Crystal & Space group & Functional & Remark & ΔH$_{f}$ [eV per atom] \\
\hline
Cs2GeSeTe & P21/m & SevenNet-0 (machine-learned potential) & - & -0.85 \\
Hf5ZrVN7 & R3m & r2SCAN & not the ground state; doubtful: it includes the strain energy of another functional's geometry & -1.85 \\
Cd3Zn2HgO6 & C2/m & LDA & doubtful: it includes the strain energy of another functional's geometry & -1.16 \\
MgSe$_{3}$Zn$_{2}$ & I$\bar{4}$m2 & PET-OMat-S (machine-learned potential) & - & -0.88 \\